When the Nb-Ni-Al compound NbNiAl$_{2}$ in P4/mmm, tetragonal is calculated with PBEsol, the bulk modulus is 163 GPa.